Simulation summary

crystal  symmetry  theory  formation energy [eV per atom]
LaCuGa  No. 12  r²SCAN  -0.48
Zr2WV3  No. 166  PET-OMat-S (machine-learned potential)  -0.03